DFT results

interstitial H near the interface of SiO2 on Si(001) (model 2), 0.1 Å into the Si from interface 2, bonded to 2 Si at charge +1, bonded to 1 Si at charge -1 | HSE06 hybrid DFT (remark: one site in one model; its depth differs with its charge; this method missed its lab check) | (0/-1) charge transition level above the Si VBM 1.04 eV | trap depth below the Si conduction band, 0/-1 transition 0.09 eV | defect level (0/-1) above EV of a-SiO₂ 4.77 eV | Ec − E(0/-1), amorphous SiO₂ 2.70 eV